First-principles data

ωB97M-V//ωB97X-D3(BJ) predicts that gaseous YCp2Br (name: bromobis(cyclopentadienyl)yttrium) has a weight of C-centered 2p orbitals in the vertical-ionization hole orbital of 73 %, a weight of Br-centered 4p orbitals in the vertical-ionization hole orbital of 23 % and an RMS radius of the orbital vacated by vertical ionization of 2.8 Å.